## InBNSb [P3m1, no. 156]
PBE+D4 results
E_f: 0.1 eV per atom

## orthorhombic MgSiN2
HSE06@PBE results
calculated band gap: 5.7 eV
expt.: band gap 5.6 eV (X-ray emission and absorption)

## PtPdSi [F-43m]
PBE results
E_f: 0.0 eV per atom

## Ca2TaSnO6 [P4/mmm]
LDA results
ρ: 6.286 g/cm^3
⟨d_NN⟩: 2.140 Å
a-axis length: 5.631 Å
cell parameter along the c axis: 3.964 Å
mean distance between the calcium site and the 12 closest atoms: 2.811 Å

## GeSi5N8 [Pm, no. 6], (001) biaxial strain, ε = -2.4%
GFN1-xTB (tight binding) results
electron band mass: 0.80 m0

## half-Heusler MgPtSb
LDA results
lowest q = 0 optical phonon frequency ν_opt (minus sign if imaginary): 139.2 cm^-1

## MgPbO2 [P4mm]
rev-vdW-DF2 results
harmonic mean of the directional hole effective masses: 1.458 m0

## In2GaAlO6 [Cm, no. 8]
HSE06@PBE results
calculated minimum vertical band gap: 3.034 eV